Simulation summary

We ran HSEsol on Cs2NaBiBr6 (space group Fm-3m) and found that its mean atomic volume is 36.8 Å3/atom.
We ran r2SCAN+rVV10 on tetragonal Co3Al2 (space group I4/mmm) and found that its heat of formation is -0.37 eV atom⁻¹.
We ran r2SCAN+rVV10 on Y2MnBBi (space group P4/mmm) and found that its total magnetic moment per atom is 0.08 μB/atom.
We ran r2SCAN meta-GGA on monoclinic Ba3V4Ag3 (space group C2/m) and found that its mean atomic volume is 27.2 Å3/atom.
When Co7BeSi3 (space group R3m) (double counting: fixed, bands: pbesol, kelvin: 600) is calculated with PBEsol+DMFT at 600 K with a fixed double counting, the proportion of states on the magnetic ions at the poorer edge of the DMFT band gap, defined as 0 if the gap is absent or set by a broad band is 0.00 %.
We ran r2SCAN meta-GGA on triclinic MgPdV2O6 (space group P1) and found that its mean atomic volume is 10.7 Å3/atom.
When TiW2B4 (space group Immm) is calculated with r2SCAN meta-GGA, the mean atomic volume is 9.5 Å3/atom.
We ran r2SCAN+U on Ti5V14O24 (space group P-3m1) and found that its magnetization allowing for noncollinear spins is 0.00 T and its stabilization energy of the lowest collinear or noncollinear state relative to the ferromagnet is 234 meV per magnetic atom.
We ran r2SCAN+U on triclinic LiMn4FeW2O12 (space group P1) and found that its total magnetic moment per atom is 0.50 μB/atom.
We ran r2SCAN+rVV10 on hexagonal ScGaTe2Se (space group P63/mmc) and found that its heat of formation is -0.83 eV atom⁻¹.
We ran r2SCAN+U+rVV10 on CuSiF6·4H2O (space group P21/c) (remark: the magnetic order is undecided) and found that its total magnetic moment per atom is 0.05 μB/atom.
We ran r2SCAN meta-GGA on monoclinic CaAuGaO4 (space group P21/c) and found that its heat of formation is -1.76 eV atom⁻¹.